At the detailed balance with unit sticking on rev-vdW-DF2 level, Al(CH₃)Cl₂ adsorbed on the Al-terminated NiAl(100) surface (remark: this method missed its lab check on binding energies) shows a common logarithm of the desorption rate coefficient k_des in s⁻¹ at 200 °C of -9.4, a common logarithm of the desorption rate coefficient k_des in s⁻¹ at 300 °C of -4.8 and a common logarithm of the desorption rate coefficient k_des in s⁻¹ at 400 °C of -1.6.